Simulation summary

| Compound | Space group | Case | Method | Remark | Theoretical band gap [eV] |
|---|---|---|---|---|---|
| (0001)-oriented ordered Sn0.5Ge0.5 surface | R-3m | 7.1 Å thick hydrogen-passivated film | PBEsol | doubtful: the gap is so narrow that the bands may be crossed or inverted | 0.13 |
| tin(IV) oxide (SnO2) | - | (001)-oriented film, thickness of about 8 Å, with substitution of the outermost O by Se | HSE06+D3(BJ) | - | 1.38 |
| antimony orthophosphate (SbPO4) | P21/m | - | PBE+D3(BJ) | - | 4.03 |
| gallium(III) antimonide (GaSb) | - | (10-10)-oriented film, thickness of about 8 Å, with substitution of the outermost Sb by P | PBE0@PBE | - | 1.90 |